First-principles data

rev-vdW-DF2 predicts that an ordered monolayer of the thiol C12H10S (R-SH → RS* + ½ H2, R = biphenyl-4-yl) on bare Ag(111) substrate (3.97 molecules per nm², 2 per cell) (remark: this kind of calculation missed its lab check; without the metal adatoms that real thiolates bind) has a coating thickness t (highest atom of the surface before coating to highest atom of the monolayer, H ignored) of 9.1 Å.
rev-vdW-DF2 gives an ordered monolayer of the sulfonic acid C18H38O3S (R-SO3H → RSO3* + H*, R = octadecyl, H* on a surface anion) on bare monoclinic HfO$_{2}$(001) substrate (2.53 molecules per nm², 2 per cell) (remark: this kind of calculation missed its lab check; includes a rearrangement of the surface) a coating thickness t (highest atom of the surface before coating to highest atom of the monolayer, H ignored) of 13.0 Å.
rev-vdW-DF2 gives an ordered monolayer of the alkyne C6H10 (Si-H* + R-C≡CH → Si-CH=CHR*, R = butyl) on hydrogen-terminated silicon (111) surface with a single hydrogen atom on every outermost silicon atom (3.91 molecules per nm², 2 per cell) (remark: this kind of calculation missed its lab check) a coating thickness t (highest atom of the surface before coating to highest atom of the monolayer, H ignored) of 6.5 Å.
rev-vdW-DF2 predicts that an ordered monolayer of the phosphonic acid C10H6F17O3P (R-PO(OH)2 → RPO3H* + ½ H2, R = 1H,1H,2H,2H-perfluorodecyl) on bare W(110) substrate (2.36 molecules per nm², 1 per cell) (remark: this kind of calculation missed its lab check) has a coating thickness t (highest atom of the surface before coating to highest atom of the monolayer, H ignored) of 12.0 Å.
rev-vdW-DF2 predicts that an ordered monolayer of the amine C12H27N (R-NH2 → RNH2*, R = dodecyl) on bare Ru(0001) substrate (3.97 molecules per nm², 1 per cell) (remark: this kind of calculation missed its lab check) has a coating thickness t (highest atom of the surface before coating to highest atom of the monolayer, H ignored) of 12.4 Å.
rev-vdW-DF2 gives an ordered monolayer of the alkyne C12H5F17 (R-C≡CH → RCC* + ½ H2, R = 1H,1H,2H,2H-perfluorodecyl) on bare Cu(111) (3.04 molecules per nm², 1 per cell) (remark: this kind of calculation missed its lab check) a coating thickness t (highest atom of the surface before coating to highest atom of the monolayer, H ignored) of 12.1 Å.
rev-vdW-DF2 predicts that an ordered monolayer of the alkyne C20H38 (R-C≡CH → RCC* + ½ H2, R = octadecyl) on bare Mo(110) substrate (4.77 molecules per nm², 1 per cell) (remark: this kind of calculation missed its lab check) has a coating thickness t (highest atom of the surface before coating to highest atom of the monolayer, H ignored) of 21.1 Å.
rev-vdW-DF2 predicts that an ordered monolayer of the phosphonic acid C4H11O3P (R-PO(OH)2 → RPO3H* + H*, R = butyl, H* on a surface anion) on clean TiO$_{2}$ anatase (101) (3.45 molecules per nm², 2 per cell) (remark: this kind of calculation missed its lab check) has a coating thickness t (highest atom of the surface before coating to highest atom of the monolayer, H ignored) of 5.8 Å.